DFT results

Within r2SCAN+SOC, Ca2LaIn9 (I4/mmm) (I4/mmm order with 56% unlike pairs) (remark: doubtful: it includes the strain energy of another functional's geometry) is found to have a total-energy difference E − E(ordered P4/mmm) of 3.090 meV/atom.